DFT results

Q: What does r2SCAN give for a (010) slab of alpha-Cu3O8V2 in P-1, No. 2 (outermost layer a half layer of Cu, subsurface O, from the bulk band edges)?
A: The ionization potential is 6.92 eV.

Task: estimate the HSE06 result for the (21-30) surface of Mg2Sn3O8 in P63mc (ending in O over half a plane of O and Sn2O2, from the bulk band edges).
Answer: ionization potential 7.71 eV

Q: What does r2SCAN give for a (001) slab of Ce2O2Te in I4/mmm, No. 139 (outermost layer a half layer of Te, subsurface Ce, from the bulk band edges)?
A: The ionization potential is 4.72 eV.

Task: estimate the HSE06 result for the (11-20) surface of NdPO4 in P6222 (ending in half a plane of O over half a plane of O, half a plane of Nd2P2, half a plane of O, 2 O, half a plane of O and NdP, from the bulk band edges) (remark: 4f levels left out).
Answer: ionization potential 8.62 eV

Task: estimate the r2SCAN result for the (100) surface of MgAl2O4 in Cmcm (ending in MgAl2O4 over MgAl2O4, from the bulk band edges).
Answer: ionization potential 6.57 eV

Q: What does HSE06 give for a (01-1) slab of Na2Ni(SeO4)2·2H2O in P-1, No. 2 (outermost layer Na, subsurface H, from the bulk band edges)?
A: The ionization potential is 7.22 eV.

Task: estimate the HSE06 result for the (100) surface of KF·2H2O in Pmc21 (ending in 0.5 F (out of FH2O) over H, from the bulk band edges).
Answer: ionization potential 8.26 eV

Task: estimate the HSE06 result for the (010) surface of Ag2GeO3 in P212121 (ending in O over O and AgGe, from the bulk band edges).
Answer: ionization potential 6.31 eV